Calculated properties

* Ru₃Ge₂ (space group P3̄m1, no. 164): DFT-PBEsol bulk modulus K 212 GPa